Calculated properties

BaSrHfSnO<sub>6</sub> (F-43m, cubic)
functional: an optimally tuned hybrid with spin-orbit coupling
computed band gap: 6.56 eV